Calculated properties

Calculations on strontium tungsten oxide (SrWO4) in P21/c with r2SCAN yield an electron mass (at 8° from [10−1]) of 1.3 m_e, an electron mass (at 7° from [101]) of 4.5 m_e and an electron mass (along b) of 4.6 m_e.
Calculations on ferroelectric LiNbO3 in R3c with r2SCAN yield an electron mass (in the ab plane) of 1.9 m_e and an electron mass (along c) of 1.2 m_e.
Calculations on LiSr2ScB4O10 in P21/c with r2SCAN yield an electron mass (along b) of 3.4 m_e, an electron mass (at 13° from the normal to the ab plane) of 24 m_e and an electron mass (at 13° from a) of 44 m_e.
With r2SCAN, we obtain for sodium manganese antimonide (NaMnSb) in P4/nmm an electron mass (in the ab plane) of 1.1 m_e and an electron mass (along c) of 1.2 m_e.
With r2SCAN+U, we obtain for cesium uranium chloride (CsUCl5) in C2/c an electron mass (along a) of 28 m_e.
With r2SCAN+rVV10, we obtain for Cs3TeSe in P-6 an electron mass (along c) of 0.14 m_e.
With r2SCAN+rVV10, we obtain for C5H12N8O8 in I-4 an electron mass (in the ab plane) of 3.4 m_e and an electron mass (along c) of 4.0 m_e.
With r2SCAN+rVV10, we obtain for Ba4OI6 in P63mc an electron mass (in the ab plane) of 2.3 m_e and an electron mass (along c) of 1.7 m_e.